DFT results

| Formula | Symmetry | System | Functional | Calculated Kane energy parameter of the lowest vertical band-to-band transition [eV] |
|---|---|---|---|---|
| BiCrSb14Te24 | Cm | gap: HSE06, wavelength: 589, thickness: 500 | r2SCAN+rVV10 | 0.11 |